DFT results

| compound | symmetry | case | theory | remark | result |
|---|---|---|---|---|---|
| the reactant complex of the gas-phase protolysis NbH3Cp2 + HI → NbH2Cp2I + H2 | - | singlet | r2SCAN-D4//ωB97X-D3(BJ) | not checked against measurements | ΔH_298 with respect to the isolated reactants -31.0 kJ mol⁻¹ |
| In-Ga-Zn oxide (amorphous, 2:3:1 metal atomic ratio) | - | O atom (of a hydroxyl; neighbours Ga at 1.87 Å (which has 4 O), In at 2.19 Å (6 O); H at 0.989 Å; 0.99 Å from the defect) at interstitial H (charge -1; as a hydroxyl; nearest metals Ga at 2.5 Å, In at 2.7 Å, In at 2.8 Å, In at 3.0 Å and Ga at 3.0 Å) | LAK ΔSCF on r2SCAN geometries | a learned potential made the glass; it may ionize in a larger cell; metals trap two of the electrons, and in HSE06 such forms are almost never as stable as charge +1; without the cell's charged background, about 0.2 eV higher per unit of positive charge | ΔE$_{B}$(O 1s) with respect to the pristine-film O average 0.77 eV |
| amorphous ternary oxide containing indium and gallium in a mole ratio of 2 to 1 | - | In atom (bonded to 5 O; to 6 O without the defect; 3.96 Å from the defect) at an O vacancy (charge +2; the missing O was bonded to 2 In and 1 Ga; nearest metals In at 2.2 Å, In at 2.2 Å, Ga at 2.9 Å, In at 3.1 Å and Ga at 3.2 Å) | HSE06 on r2SCAN geometries | such values missed their lab check, which had only other elements; a learned potential made the glass | C_Q(¹¹⁵In) 260 MHz |
| β-Ga2O3 | C2/m | C on O's site, threefold (two tetrahedral Ga neighbors) O site, charge -1, 1 unpaired electron | DFT (PBEsol) | - | C–Ga distance to the 2 nearest Ga neighbors 1.87 Å; C–Ga stretching force constant for the 2 nearest Ga neighbors 16.5 eV/Å²; d(C–Ga) for the 3rd nearest Ga atom 1.90 Å; C–Ga stretching force constant for the 3rd nearest Ga atom 14.7 eV/Å² |
| WNi4 | I4/m | - | r2SCAN + Boltzmann transport | this method missed its lab check | electron mean free path λ along a at 295 K, from the ρλ product and the phonon-limited resistivity 4.57 nm; phonon-limited electron mean free path at 295 K along the c axis, calculated as ρλ divided by the phonon-limited resistivity 4.81 nm; a-axis electron mean free path at 295 K (current-weighted average) 5.22 nm; λ$_{e}$ along c (current-weighted, T = 295 K) 5.40 nm |
| O vacancy decorated with 2 H atoms in the interfacial region of HfO$_{2}$ on GaN(0001) | - | 0.8 Å into the amorphous HfO2 from interface 1, the Ga face, (0001), of GaN against HfO2 | HSE06 hybrid DFT | one site in one model; the passivant doesn't stay bonded at the defect | integrated spin density in charge state +4 0.00 Bohr magnetons |
| In-Ga-Zn oxide (amorphous, 3:1:2 metal atomic ratio) | - | O atom (neighbours In at 2.11 Å (which has 6 O), In at 2.14 Å (6 O), In at 2.18 Å (6 O), In at 2.43 Å (7 O), Zn at 2.49 Å (5 O)), defect-free, quenched sample 6, 1 eV broadening, energy scale calibrated to ZnO's measured peak | r2SCAN with half a core hole | such values missed their lab check; a learned potential made the glass | O K-edge absorption threshold (taken at a cross-section of 0.25 Mb) 531.62 eV; centroid energy of the O K-edge absorption spectrum between 528 and 548 eV 538.62 eV; energy position of peak 1 of 2 in the O K-edge X-ray absorption near-edge structure 533.2 eV; hν at the 2nd of 2 O K-edge absorption maxima 539.2 eV |
| ferroelectric Pca2_1 Hf$_{0.5}$Zr$_{0.5}$O$_{2}$(001) film sandwiched between Ti(0001) electrodes under short-circuit conditions | - | 8 cation planes thick, ordered alloy, hcp Ti strained to fit the film, abrupt single-domain model, polarization counted from cubic fluorite, polarized from bottom to top, with one O moved from the film's outermost layer into the electrode at the top interface, one per 79 Å², neutral cell | spin-polarized r2SCAN+rVV10 on geometries relaxed without spin | the same calculation in r2SCAN+rVV10 missed its lab check; the film became distorted at an interface | film-to-electrode O transfer energy ΔE -0.56 eV |
| α-cristobalite SiO$_{2}$(101) surface with 4.9 single silanols/nm² | - | etch step (*O)3Si(SH) + H2O(g) → (*O)2Si(OH)(SH) + *OH (H2O breaking the Si-O back bond), 1.63 nm² cell | rev-vdW-DF2//r2SCAN+rVV10 | not checked against measurements | E$_{ads}$ of the reactant (negative if bound) -0.69 eV |
| amorphous In-Ga-Zn oxide (In:Ga:Zn = 3:2:1) | - | O atom (bonded to 3 In and 1 Ga; 3.05 Å from the defect) at an O vacancy (charge 0; the missing O was bonded to 3 In and 1 Zn; nearest metals In at 1.9 Å, Zn at 1.9 Å, In at 2.1 Å, In at 3.2 Å and Zn at 3.5 Å) | LAK on r2SCAN geometries | such values missed their lab check; a learned potential made the glass; it may ionize in a larger cell | ¹⁷O quadrupole coupling constant (C_Q) -1.77 MHz |
| interstitial H near the interface of SiO2 on relaxed Si0.5Ge0.5(001) | - | 8.6 Å into the Si0.5Ge0.5 from interface 1, bonded to 2 Si at charge +1, bonded to 1 Si at charge -1 | HSE06 hybrid DFT | one site in one model; this method missed its lab check | isotropic Si-29 hyperfine coupling constant of the atom with the largest spin density, charge state 0 -184.5 MHz |
| In-Ga-Zn oxide (amorphous, 1:4:1 metal atomic ratio) | - | Ga atom (bonded to 4 O; 3.89 Å from the defect) at an O vacancy holding one H (charge +1; as H on metal; the missing O was bonded to 2 Ga; nearest metals Ga at 1.8 Å, Ga at 2.4 Å, Zn at 2.7 Å, Ga at 2.9 Å and Zn at 3.0 Å) | r2SCAN meta-GGA | not checked against measurements; a learned potential made the glass; without the cell's charged background, about 0.2 eV higher per unit of positive charge; with the core hole its sign may differ | ΔE$_{B}$(Ga 1s, initial state) with respect to the pristine-film Ga average 0.01 eV; Ga 1s binding energy shift in the initial-state approximation, relative to the same atom without the defect 0.04 eV |